Computed values

DFT (PBEsol) predicts that Sc2SbS (C2/m) has a theoretical energy gap of 0.00 eV.

hybrid DFT (HSE06) predicts that Cu2SnS3 (Imm2) (at 3 GPa) (remark: without LO-TO splitting) has a highest-frequency Γ mode without LO–TO splitting of 387 1/cm.

hybrid DFT (HSE06) gives In2TaNbO8 (P2, #3) ((010)-plane biaxial strain: -1.5%) a theoretical energy gap of 5.07 eV.

EAM (force field) gives Ta2FeCoNi4 (Cmmm, #65) a lowest zone-centre optic mode frequency (negative when imaginary) of 90.96 1/cm.